First-principles data

1. LaNiAuGe2 in I-4m2: r²SCAN N(E_F) 0.43 per eV per atom
2. orthorhombic thallium gold plutonium telluride (TlAuPuTe3) in Cmcm: r²SCAN+rVV10 avg. Bader vol. (Tl) 29.8 Å³, avg. Bader vol. (Au) 25.0 Å³, avg. Bader vol. (Pu) 21.3 Å³, avg. Bader vol. (Te) 36.0 Å³
3. monoclinic Tl2(SeH)Cl in P21/m: r²SCAN+rVV10 mean Bader effective charge Q_B of Tl 0.63 e, mean Bader effective charge Q_B of H -0.11 e, mean Bader effective charge Q_B of Se -0.43 e, mean Bader effective charge Q_B of Cl -0.72 e
4. orthorhombic GaAsO3 in Pcca: HSE calculated energy band gap 3.25 eV